Calculated properties

| crystal | symmetry | system | functional | calculated band gap [eV] | experiment |
|---|---|---|---|---|---|
| InAl₂As₃ | P3m1 | - | GW (G₀W₀@PBE) | 1.57 | - |
| gallium arsenide | I4mm | at 1.5 GPa | LDA | 0.00 | GaAs (phase not stated): band gap = 1.42 eV (approximate, undoped) |